Computed values

## Zr₂Mo₂C₃ (zirconium molybdenum carbide) (R3m, #160)
DFT (PBEsol) results
cell volume per atom: 12.5 A^3/atom

## Ti₂InAl intermetallic (P4/mmm, #123)
HSE06 hybrid DFT results
cell volume per atom: 17.4 A^3/atom

## SrPb2Te2Se (C2)
PET-OMat-S (machine-learned potential) results
cell volume per atom: 34.4 A^3/atom

## AgSn₄ intermetallic (Ccce, #68)
PET-OMAD-S (machine-learned potential) results
cell volume per atom: 24.8 A^3/atom

## Fe₂Pt₃Ni intermetallic (P4/mmm, #123)
PET-OMat-S (machine-learned potential) results
cell volume per atom: 13.8 A^3/atom

## HfW3C4 (C2/m)
DFT (PBEsol) results
cell volume per atom: 10.7 A^3/atom

## SrNi₂Ge (strontium nickel germanide) (R3̄m, #166)
PET-OMat-S (machine-learned potential) results
cell volume per atom: 19.4 A^3/atom

## As₈GeSi₃Zn₄ (C2, #5)
DFT (PBEsol) results
cell volume per atom: 21.8 A^3/atom

## LaRuSi₂ (lanthanum ruthenium silicide) (P2₁/m, #11)
r2SCAN meta-GGA results
cell volume per atom: 19.1 A^3/atom

## InNOZn (Pmc2₁, #26)
r2SCAN meta-GGA results
cell volume per atom: 13.7 A^3/atom

## Ta₃Cu₂Al₃ intermetallic (P3m1, #156)
r2SCAN meta-GGA results
cell volume per atom: 16.4 A^3/atom

## Ni3AgAl4 (Im-3m)
EAM (force field) results
cell volume per atom: 14.6 A^3/atom